Formula  Space group  System  Functional  Remark  Result
rutile germania  -  complex of a F-on-O substitution and an O-site vacancy, charge 0, spin 1/2, about C2v symmetry, nucleus: Ge with 4 O at 1.87 to 1.99 Å, with the most spin, mean of 2 alike  HSE06  -  quadrupole coupling eQVzz/h of ⁷³Ge 54.9 MHz; field-gradient asymmetry η 0.47; net spin on the atom (in its Voronoi cell) 0.272 electrons; net s spin on the atom (in its PAW sphere) 0.226 electrons; net p spin on the atom (in its PAW sphere) 0.039 electrons; net d spin on the atom (in its PAW sphere) 0.002 electrons
wurtzite aluminum nitride  P6_3mc  complex of a Be-on-Al substitution and a Ge-on-Al substitution, charge -1, spin 1/2, about Cs symmetry, nucleus: Ge with 4 N at 1.95 to 2.00 Å, part of the defect and with the most spin  DD-PBE0 on HSE06 geometries  this charge is never the stable one; the sign means little, as η is near 1  quadrupole coupling eQVzz/h of ⁷³Ge -18.5 MHz
cubic Y2O3  Ia-3  Ge on Y's site next to a vacancy of Y, charge -1, spin 1/2, on the Y site with 6 O at a mean 2.28 Å and the Y site with 6 O at a mean 2.28 Å, about C1 symmetry, nucleus: Ge with 4 O at 1.76 to 1.81 Å, part of the defect, 2.85 Å from the atom with the most spin  PBEsol on HSE06 geometries  this charge is never the stable one  quadrupole coupling eQVzz/h of ⁷³Ge 28.0 MHz; net spin on the atom (in its Voronoi cell) -0.004 electrons
corundum (aluminum oxide)  -  complex of a Ge-on-Al substitution and a Ge-on-Al substitution, charge -1, spin 1/2, about C1 symmetry, nucleus: Ge with 6 O at 1.90 to 2.14 Å, part of the defect and with the most spin  PBEsol on HSE06 geometries  this charge is never the stable one  quadrupole coupling eQVzz/h of ⁷³Ge 31.1 MHz; net spin on the atom (in its Voronoi cell) 0.372 electrons